r²SCAN run on monoclinic Hg7SeTe6 in Cm, point defect Sb_Te (site 2 of 6), 1 in 18 finished: length of lattice vector a = 7.987 Å, b = 4.608 Å, unit-cell parameter c = 26.40 Å, average bond length at the dopant site (4 nearest neighbors) = 2.724 Å, atomic volume change ΔΩ/Ω_0 = -0.293 %
r²SCAN run on trigonal Co8WNb2Ta in P3m1 finished: length of lattice vector a = 4.695 Å, unit-cell parameter c = 7.673 Å
GGA-PBEsol run on baddeleyite-type TiO2, point defect As_Ti, 25% As finished: length of lattice vector a = 4.829 Å, b = 4.798 Å, unit-cell parameter c = 5.081 Å, average bond length at the dopant site (7 nearest neighbors) = 2.051 Å, atomic volume change ΔΩ/Ω_0 = 1.780 %
HSE run on NaAgV2O4F4 in P2/c finished: length of lattice vector a = 10.43 Å, b = 5.974 Å, unit-cell parameter c = 4.943 Å
r²SCAN run on hexagonal Sn3Pt2 in P63/mmc, point defect Pb_Pt, 6.25% Pb finished: length of lattice vector a = 4.426 Å, unit-cell parameter c = 13.09 Å, average bond length at the dopant site (8 nearest neighbors) = 3.027 Å, atomic volume change ΔΩ/Ω_0 = 2.847 %
r²SCAN run on tetragonal AlCuTe2 in I-42d, point defect In_Al, 1 in 8 finished: length of lattice vector a = 6.069 Å, unit-cell parameter c = 12.05 Å, average bond length at the dopant site (4 nearest neighbors) = 2.793 Å, atomic volume change ΔΩ/Ω_0 = 1.304 %
r²SCAN run on orthorhombic CuK2Br3 in Pnma, point defect Se_Br (site 1 of 3), 1 in 24 finished: length of lattice vector a = 12.65 Å, b = 4.298 Å, unit-cell parameter c = 13.27 Å, average nearest-neighbor distance at the doped site = 2.248 Å, atomic volume change ΔΩ/Ω_0 = 0.308 %
GGA-PBEsol run on rhombohedral IrY6O12 in R-3, point defect Lu_Y, 1 in 12 finished: length of lattice vector a = 9.690 Å, unit-cell parameter c = 9.251 Å, average bond length at the dopant site (7 nearest neighbors) = 2.302 Å, atomic volume change ΔΩ/Ω_0 = -0.417 %